First-principles data

Tl2AgMnCl5 (space group Cmc21) was studied in r2SCAN+U+rVV10, where its calculated band-gap energy equals 2.93 eV.

the V-Co compound VCo5 (space group Cmmm) was studied in DFT (r2SCAN), where its g(EF) equals 0.76 per eV per atom.

the Cu-In compound CuIn2 (space group Fm-3m) was studied in DFT (r2SCAN), where its ε2^inter(3 eV) equals 6.8 and its ε2^inter(5 eV) equals 4.1.

Within r2SCAN + spin-orbit coupling, ZrTiS4 (zirconium titanium sulfide) (space group C2/m) is found to have an energy separation of the spin-split valence bands of 0.00 meV, a linear-in-k valence-band spin-splitting parameter of 0.00 eV Å, a conduction-band spin splitting Δc of 0.00 meV and a spin-splitting coefficient αCB of 0.00 eV Å.